Computed values

Cu solute at the Σ5(310)[001] STGB in bcc Mo, one solute atom per 0.78 nm² by r2SCAN meta-GGA (remark: this method missed its lab check) → segregation energy from a substitutional site in bulk Mo (negative if bound) (most stable site) -0.54 eV